Compound & Case & Functional & Remark & Result \\
\hline
Ca-doped antipolar o-HfO$_2$ (Pbca), Ca on 3.12% of cation sites, 1.56% compensating and 1.56% uncompensated V_O as fractions of O sites & stress-free, one quasi-random Hf31CaO62 cell & r2SCAN+rVV10 & - & effective coordination number around Ca 6.0; average length of bonds to Ca 2.296 Å; effective coordination number around Hf 6.6; average length of bonds to Hf 2.129 Å; effective coordination number around O 3.4; average length of bonds to O 2.130 Å \\
rocksalt-structured MgO/CaO superlattice with (110) interfaces & 1 and 1 cation planes in turn, stress-free, space group P4/mmm & r2SCAN+rVV10 & not checked against measurements & effective number of nearest neighbors around Ca 6; largest calcium shift from the ideal position 0.00 Å; largest oxygen shift from the ideal position 0.00 Å \\
Pca2₁ ZrO$_2$ with 3.12% Ca on cation sites, compensated by vacancies on 1.56% of O sites & clamped to the polar phase's (111) plane at +1% biaxial strain, in its own lowest orientation, one quasi-random Zr31CaO63 cell & r2SCAN+rVV10 & - & effective coordination number around Ca 6.0; average length of bonds to Ca 2.310 Å; effective coordination number around Zr 6.6; average length of bonds to Zr 2.148 Å; effective coordination number around O 3.4; average length of bonds to O 2.150 Å \\
tetragonal HfO$_2$:Ca,Mo (P42/nmc, 6.25% Ca and 6.25% Mo relative to all cations) & stress-free, one quasi-random Hf28Ca2Mo2O64 cell & r2SCAN+rVV10 & the tetragonal cell is distorted, and is tetragonal only on average & effective coordination number around Ca 7.5; average length of bonds to Ca 2.349 Å; effective coordination number around Hf 6.6; average length of bonds to Hf 2.135 Å; effective coordination number around Mo 4.3; average length of bonds to Mo 1.823 Å \\
tetragonal (P42/nmc) HfO2 with Ca on 3.12% of the cation sites and compensating vacancies on 1.56% of the O sites & clamped to the polar phase's (001) plane at -1% biaxial strain, in its own lowest orientation, one quasi-random Hf31CaO63 cell & r2SCAN+rVV10 & - & effective coordination number around Ca 6.7; average length of bonds to Ca 2.312 Å; effective coordination number around Hf 6.6; average length of bonds to Hf 2.130 Å; effective coordination number around O 3.3; average length of bonds to O 2.133 Å \\
antipolar orthorhombic (Pbca) Hf0.5Zr0.5O2 with Ca on 6.25% of the cation sites and Nb on 12.5% of the cation sites & stress-free, one quasi-random Hf13Zr13Nb4Ca2O64 cell & r2SCAN+rVV10 & - & effective coordination number around Ca 6.7; average length of bonds to Ca 2.297 Å; effective coordination number around O 3.3; average length of bonds to O 2.126 Å \\